{"compound": "the reaction Rh(CH2CHCH2)3* + H* → Rh(CH2CHCH2)2* + CH3CHCH2* on Rh(111)", "method": "harmonic transition-state theory on rev-vdW-DF2", "remark": "this method missed its lab check on barriers; only an estimate, as no saddle converged", "log10 k_fwd (s⁻¹ per site, unit coverages) at 200 °C": 8.3, "log10 k_fwd (s⁻¹ per site, unit coverages) at 300 °C": 9.1, "log10 k_fwd (s⁻¹ per site, unit coverages) at 400 °C": 9.6, "log10 of the site-normalized backward rate constant in s⁻¹ at unit coverages, 300 °C": -9.6}